DFT results

Crystal & Symmetry & Method & Remark & Energy of mixing from Ca2SiO4 and Ca2TiO4 in the I4/mmm structure [meV/atom] \\
\hline
TiCa$_4$SiO$_8$ & Cmmm & rigid-ion Morse (force field) & doubtful: the cell and its end members may not have kept one structure & 0.600 \\